Simulation summary

At the DFT-r2SCAN level, Pt diffusion in bulk Rh (remark: this method missed its lab check) shows an energy barrier for migration of the pair formed by Pt on a Rh site and a Rh vacancy of 1.91 eV.